DFT results

1. CH<sub>2</sub>N on Al/Rh-terminated RhAl(110): rev-vdW-DF2 (remark: this method missed its lab check) formation energy relative to CH<sub>4</sub>(g), NH<sub>3</sub>(g) and H<sub>2</sub>(g) 1.16 eV